Computed values

| Crystal | Space group | Functional | Remark | Result |
|---|---|---|---|---|
| YPd2Si2 | I4/mmm | PBE | - | bulk modulus 132 GPa |
| rutile-type zirconia | - | rSCAN | doubtful: it includes the strain energy of another functional's geometry | energy relative to the fluorite structure 7.31 meV/atom |